ordered AlAs0.75P0.25 in Cm, #8 was studied in PET-OMat-S (machine-learned potential), where its longitudinal speed of sound in a polycrystal equals 6.135 km/s, its transverse speed of sound in a polycrystal equals 3.551 km/s and its elastic Debye temperature equals 413.6 K.